DFT-r2SCAN run on Pr4K5Si4O16F (I-4, #82) finished: bulk modulus B_0 = 98 GPa
DFT-r2SCAN run on magnesium platinum oxide (MgPt2O6) (P-31m, #162) finished: average volume per atom = 11.0 A^3/atom
DFT-r2SCAN run on titanium phosphide (TiP) (P6_3/mmc, #194) finished: Bader volume averaged over Ti sites = 9.7 Å^3, Bader volume averaged over P sites = 22.0 Å^3
DFT-r2SCAN run on PbSiO3 (P2/c, #13) finished: m_e* along b = 0.53 m₀, effective electron mass at 19° to the ab-plane normal = 1.6 m₀, electron mass 19° off the a-axis = 4.6 m₀
DFT-HSE06 run on rubidium molybdenum bromide (Rb3Mo2Br9) (P6_3/mmc, #194) finished: magnitude of the largest Mo magnetic moment within atomic spheres = 2.13 μ_B
DFT-r2SCAN run on europium ruthenium rhodium germanide (EuRuRhGe2) (I-4m2, #119) finished: n(Eu 5d) per atom summed over filled states = 1.7, mean energy of the filled europium 5d states measured from the Fermi level = -3.42 eV, n(Eu 4f) per atom summed over filled states = 6.8, mean energy of the filled europium 4f states measured from the Fermi level = -0.37 eV, n(Ru 4d) per atom summed over filled states = 7.5, mean energy of the filled ruthenium 4d states measured from the Fermi level = -2.26 eV
DFT-r2SCAN run on Pd4AgAu (Cmmm) finished: nearest-neighbour Pd–Pd distance = 2.76 Å, Ag–Au nearest-neighbor distance = 2.80 Å
r2SCAN+U run on Ca2CuP2O8 (C2/m, #12) finished: P–O nearest-neighbor distance = 1.52 Å, Cu–O nearest-neighbor distance = 1.93 Å, Ca–O nearest-neighbor distance = 2.33 Å
DFT-r2SCAN run on barium platinum tin oxide (Ba2Pt3SnO12) (Cm, #8) finished: n(Ba 5p) per atom summed over filled states = 5.9, mean energy of the filled barium 5p states measured from the Fermi level = -11.58 eV, n(Pt 5d) per atom summed over filled states = 7.2, mean energy of the filled platinum 5d states measured from the Fermi level = -4.53 eV, n(Sn 5s) per atom summed over filled states = 0.6, mean energy of the filled tin 5s states measured from the Fermi level = -6.47 eV
DFT-r2SCAN run on LaPtGa2Al (Imm2) finished: Re ε_r at 633 nm wavelength = -6.6, imaginary relative permittivity (2nk) at 633 nm = 21
DFT-HSE06 run on RhSeBr (C2/m, #12) finished: calculated lowest direct bandgap = 1.77 eV, calculated band gap with SOC = 1.72 eV
DFT-r2SCAN run on Mg2GaSn (P4/mmm) finished: resistivity–mean free path product along the worst axis = 9.27 ×10⁻¹⁶ Ω m²
r2SCAN shifted to the HSE06 gap run on CrBiO4F (C2/m, #12) finished: index of refraction for b-polarized light (589 nm) = 2.23, n (λ = 589 nm, E at 29° to a) = 2.23, refractive index at 589 nm at 12° to the c axis = 2.30
DFT-HSE06 run on rubidium potassium vanadium fluoride (Rb2KV2F7) (I4/mmm, #139) finished: calculated lowest direct bandgap = 3.40 eV
DFT-r2SCAN run on Ta-Ru compound TaRu7 (P-6m2, #187) finished: bandwidth of hyperbolic dispersion = 0.00 eV, avg. Im ε_inter for λ from 800 to 2500 nm = 65
DFT-r2SCAN run on Ca-Ag-Bi compound Ca6Ag5Bi (Immm, #71) finished: volume-specific absorption cross-section σ_abs/V of a small sphere in H₂O (400–700 nm) = 33 μm²/μm³, volume-specific absorption cross-section σ_abs/V of a small sphere in H₂O (700–1350 nm) = 7.8 μm²/μm³
r2SCAN+rVV10 run on C12H38CuO14S8 (P-1) finished: average volume per atom = 9.5 A^3/atom
DFT-r2SCAN run on NiFe2Se4 (Cm) finished: Bader volume averaged over Ni sites = 11.1 Å^3, Bader volume averaged over Fe sites = 10.9 Å^3, Bader volume averaged over Se sites = 24.2 Å^3
r2SCAN+rVV10 shifted to the HSE06 gap run on rubidium holmium actinium telluride (Rb3HoAc2Te6) (C2/m, #12) (remark: 4f levels left out) finished: calculated excess of the optical onset over the energy gap = 0.50 eV, direct absorption onset at α = 10 μm⁻¹ = 3.03 eV, optical absorption coefficient for vertical transitions at a wavelength of 589 nm = 0.00 per μm, ideal solar cell efficiency for a 0.5 μm thick absorber with direct absorption only = 5.1 %
DFT-r2SCAN run on La3RhIrPtSn3 (P-6) finished: n(Ir 5d) per atom summed over filled states = 8.1, mean energy of the filled iridium 5d states measured from the Fermi level = -2.24 eV, n(Pt 5d) per atom summed over filled states = 9.0, mean energy of the filled platinum 5d states measured from the Fermi level = -3.24 eV, n(Sn 5s) per atom summed over filled states = 1.3, mean energy of the filled tin 5s states measured from the Fermi level = -7.48 eV
r2SCAN + SOC run on zirconium vanadium fluoride (ZrVF6) (Fm-3m, #225) finished: orbital magnetic moment of zirconium with spins along c = -0.002 μ_B, orbital magnetic moment of vanadium with spins along c = -0.029 μ_B, zirconium orbital moment m_orb for S ∥ a = 0.000 μ_B, vanadium orbital moment m_orb for S ∥ a = -0.029 μ_B
DFT-r2SCAN run on CoIr (Pmmn) finished: unscreened plasma frequency = 4.95 eV, root-mean-square Fermi velocity = 3.91 ×10⁵ m/s, ρλ = 8.66 ×10⁻¹⁶ Ω m², min. plasma freq. = 3.69 eV, largest principal plasma frequency = 5.80 eV, electrical resistivity times electron mean free path (ρ·λ) for transport along the best axis = 7.03 ×10⁻¹⁶ Ω m²
DFT-r2SCAN run on La10Ge3Te3 (P-62m, #189) finished: total spin moment M_spin with spin–orbit coupling (SOC) = 3.08 μB per formula unit
DFT-r2SCAN run on Ga3PtScY2Ge2 (Amm2, #38) finished: avg. Im ε_inter for λ from 800 to 2500 nm = 23
DFT-r2SCAN run on Pd-Au-Bi compound Pd6Au5Bi (Immm, #71) finished: Pd–Au nearest-neighbor distance = 2.75 Å, Pd–Bi nearest-neighbor distance = 2.78 Å
DFT-r2SCAN run on Sc-Pd-Al compound Sc3Pd2Al4 (C2/m, #12) finished: Re ε_r at 633 nm wavelength = -5.4, imaginary relative permittivity (2nk) at 633 nm = 15
DFT-r2SCAN run on Sr-Pd-Ga compound Sr6Pd3Ga (P2_1/m, #11) finished: Fermi-level DOS projected onto Sr 4d orbitals (per eV per Sr atom) = 0.47, Fermi-level DOS projected onto Pd 4d orbitals (per eV per Pd atom) = 0.085, Fermi-level DOS projected onto Ga 4s orbitals (per eV per Ga atom) = 0.037, Fermi-level DOS projected onto Ga 4p orbitals (per eV per Ga atom) = 0.84
DFT-r2SCAN run on Rh-Ir compound Rh2Ir (I4/mmm, #139) finished: interband contribution to ε_2 at 0.5 eV = 168, interband contribution to ε_2 at 0.75 eV = 77, interband contribution to ε_2 at 1 eV = 58, interband contribution to ε_2 at 1.25 eV = 50, interband contribution to ε_2 at 1.5 eV = 46, interband contribution to ε_2 at 2 eV = 36
r2SCAN+U run on rubidium manganese molybdenum oxide (RbMnMo2O8) (C2/m, #12) finished: magnetization M = 0.00 μ_B/atom
DFT-r2SCAN run on Ac-Sc-Pd-Ga compound AcScPd2Ga2 (P-3m1, #164) finished: unscreened plasma frequency = 3.74 eV, root-mean-square Fermi velocity = 4.03 ×10⁵ m/s, ρλ = 16.2 ×10⁻¹⁶ Ω m², min. plasma freq. = 3.32 eV, largest principal plasma frequency = 3.93 eV, electrical resistivity times electron mean free path (ρ·λ) for transport along the best axis = 15.8 ×10⁻¹⁶ Ω m²
DFT-r2SCAN run on NpRb3Ge2O8 (C2/m, #12) finished: magnitude of the Np spin magnetic moment with spin-orbit coupling = 1.67 μ_B, total spin moment M_spin with spin–orbit coupling (SOC) = 1.88 μB per formula unit
DFT-r2SCAN run on La-Sc-In compound La3ScIn2 (Cmmm, #65) finished: n(In 5s) per atom summed over filled states = 1.2, mean energy of the filled indium 5s states measured from the Fermi level = -5.21 eV, n(In 5p) per atom summed over filled states = 2.2, mean energy of the filled indium 5p states measured from the Fermi level = -1.26 eV